Zr2InC MAX phase / vdW-DF3-opt2 / second-order elastic constant C33: 225 GPa / second-order elastic constant C44: 76.2 GPa / second-order elastic constant C66: 96.3 GPa
Mn5Si3O12 garnet / GGA-PBE / spin magnetic moment μS on the manganese atom: 4.30 μB
Ce3Pd3Bi4 (I-43d) / vdW-DF3-opt2 / longitudinal sound speed: 3.53 km/s / transverse elastic wave velocity: 1.85 km/s / θD: 211 K
NbCo3 (P63mc) / vdW-DF-cx / lattice constant a: 4.655 angstrom / c-axis lattice parameter: 15.241 angstrom